Simulation summary

compound, space group, system, functional, remark, net magnetic moment [μB per atom]
BaYMn2O6, P4/mmm, -, PBEsol+U, -, 0.69
WIr3Co2, C2/m, -2.25% uniaxial strain along [001], r²SCAN, -, 0.58
tetragonal PbCoS2, P4/nmm, spins ferromagnetic, HSEsol, doubtful, 0.35
orthorhombic Pt3Fe3Cu2, Cmmm, on the lattice of Ni3Fe3Cu2, HSE12s, doubtful: the cell isn't fully relaxed, 1.39
orthorhombic FeCoSi, Pnma, -1.2% biaxial strain in the (010) plane, PBEsol, "doubtful: the cells may be in different spin or electronic states, so their differences needn't come from the stated change", 0.21
trigonal Fe6BN2, P-31m, at 15 GPa, SOGGA, -, 0.87
MnPtSi2, P21, -, r²SCAN, -, 0.34
NbVF6, I4/mmm, -, PBEsol, -, 0.00
monoclinic KLiMnO2, C2/m, spins ferromagnetic, LDA+U, -, 1.00
ZrMnO4, P21/c, at 6 GPa, PBEsol, -, 0.00
orthorhombic Zn2Ni12CuAg, Cmmm, -, PBEsol, -, 0.30
orthorhombic neptunium diantimonide, Cmce, -, PBEsol, -, 1.24
tetragonal Fe2PtAl3, P4/mmm, -, PBEsol+SOC, -, 0.08
tetragonal KMnAs, P4/nmm, on the lattice of BaMnAs, rev-vdW-DF2, -, 0.64
monoclinic RhAgP2O8, C2/m, +2% biaxial strain in the (001) plane, r²SCAN, doubtful, 0.07
tetragonal Sc3CoPt2, P4/mmm, at 8 GPa, LDA, doubtful, 0.00
trigonal Co3CuTi2, P3m1, at 4.5 GPa, r²SCAN, -, 0.74
monoclinic MnGeCl4, C2/m, -, rVV10, -, 0.83
orthorhombic CoRhAg14, Cmmm, -, HSE12s, -, 0.13
tetragonal Ba2Cu2CoO2Se2, I4/mmm, -, MS1, -, 0.26
NiNb2O6, Cmmm, -, N12, not the ground state, 0.22
tetragonal Ba3Ni2O6, I4/mmm, -2.4% biaxial strain in the (100) plane, LDA, -, 0.09
Mg2CrN3, C2/c, -, HSE06, -, 0.17
trigonal Fe7SnAl4, P-3m1, -, HLE17, -, 1.35
hexagonal Rh4Co5Ni, P-6m2, -, LDA, -, 0.55
tetragonal CoAg6Al, P4/mmm, on the lattice of CoPt6Al, PBEsol, -, 0.00
monoclinic Pt3CoO4, Cc, -, PBE+U, -, 0.36
tetragonal Ti2MnRu3, P4/mmm, -, PBEsol, -, 0.54
trigonal UCu2As2, P-3m1, -, HSE06, -, 0.40
Ir3Fe, Cmcm, -1% biaxial strain in the (001) plane, r²SCAN, -, 0.00
orthorhombic Mo3MnIr4, Cmmm, on the lattice of V3MnIr4, PBEsol, -, 0.16
monoclinic FePd4Pt4, C2/m, on the lattice of FePd4Ni4, HSE06, -, 0.63